First-principles data

rev-vdW-DF2//r2SCAN+rVV10 predicts that the reaction O-H* + SiMe3(NMe2) → O-SiMe3* + HNMe2 (first ligand exchange) on α-quartz SiO2(10-10) with 7.6 vicinal silanols per nm² (1.31 nm² cell) (remark: r2SCAN+rVV10 missed its lab check on barriers; a barrierless path may exist; a higher saddle may lie on the way; a lower path may exist; the saddle covers only a later part of the step) has an activation energy from the start of the reaction path of 1.01 eV and an ETS − E(separated reactants) of 0.05 eV.

rev-vdW-DF2//r2SCAN+rVV10 gives the reaction SiHCl* → Si* + HCl(g) (elimination from an adsorbed fragment; the group's Cl leaves with one of its own H atoms) bridging neighbouring atoms of two dimers in one row (Si and Si) on otherwise H-terminated Si(001)-(2×1) (2.36 nm² cell) (remark: not checked against measurements; the reference surface relaxed to a lower form) a barrier height of 2.28 eV and a backward barrier from the adsorbed products of 0.41 eV.

HSE06-D3(BJ)//r2SCAN+rVV10 predicts that the reaction H* + H* → H2(g) (recombinative desorption) at neighbouring atoms of two dimers in one row (Ge-H and Ge-H) on H-covered Si(001)-2×1, with its top two layers of Ge (2.36 nm² cell) (remark: r2SCAN+rVV10 missed its lab check on barriers) has a barrier height of 1.72 eV, a backward barrier from the adsorbed products of 0.02 eV and an Ea,overall incl. desorption (largest energy increase from any state to a later one) of 1.74 eV.